DFT results

formula  case  theory  remark  favored charge state at EF = EV of orthorhombic Hf0.5Zr0.5O2 [e]  preferred charge state with EF at the bottom of the conduction band of orthorhombic Hf0.5Zr0.5O2 [e]
interstitial hydrogen close to the interface of o-Hf0.5Zr0.5O2(100) with amorphous Al2O3  0.2 Å deep on the o-Hf0.5Zr0.5O2 side of interface 2, +1 charge state bonded to 1 O, -1 charge state bonded to 1 Al  DFT-HSE06  one site in one model; shallow levels aren't counted; its depth differs with its charge  1  -1